Calculated properties

| formula | space group | measured | method | spin magnetic moment of U [μ_B] |
|---|---|---|---|---|
| UN | Fm-3m | ordered moment 0.75 μB (for U) | BLYP | 1.21 |
| UAl3 | Pm-3m | - | PBE | 2.04 |
| hexagonal UB₂ | P6/mmm, No. 191 | - | vdW-DF3-opt2 | 0.00 |
| USi2 | I41/amd | - | AM05 | 0.00 |